Simulation summary

As measured, BN (phase not stated) at ambient pressure has a band gap of 6.4 eV (300 K, indirect). Calculations on w-boron nitride (at 4 GPa) with GW (G₀W₀@PBE) yield a calculated band gap of 6.7 eV.
With LDA, we obtain for tetragonal YGaN2 (P-4m2, #115) (+1.5% uniaxial strain along [001]) a calculated band gap of 0.3 eV.
With r2SCANh, we obtain for α2-Ti3Ga (-0.75% biaxial strain in the (0001) plane) a calculated band gap of 0.0 eV.
In the lab, In0.5Al0.5N (alloy, wurtzite, P63mc) shows an optical gap of 2.56 eV (film, sputtered on sapphire, degenerate n-type 10^20-10^21 cm-3, Burstein-Moss shifted). Calculations on trigonal ordered In0.5Al0.5N (P3m1, #156) with HSE06 yield a calculated band gap of 2.1 eV.